stishovite (silica); PBE; formation energy from the elements -2.59 eV per atom [experiment: formation enthalpy -874.4 kJ/mol (stishovite, 298 K)]
K2SiP2 (space group Ibam); HSEsol; formation energy from the elements -0.55 eV per atom
Ti2Ge3O10 (space group Cm); PBEsol; formation energy from the elements -2.27 eV per atom
La3Al (space group I4/mmm); PBE; formation energy from the elements -0.17 eV per atom